Simulation summary

orthorhombic WO3 (tungsten(VI) oxide) (space group Cmcm), +0.8% biaxial strain in the (010) plane
functional: PBE
longest O–neighbour distance in the first coordination sphere: 1.922 angstrom
out-of-plane strain ε⊥ for the (010) orientation: -0.772 %

orthorhombic Sn2ZrHfPb4O12 (space group Amm2), +1% biaxial strain in the (100) plane
functional: PBEsol
longest O–neighbour distance in the first coordination sphere: 2.247 angstrom
out-of-plane strain ε⊥ for the (100) orientation: -0.604 %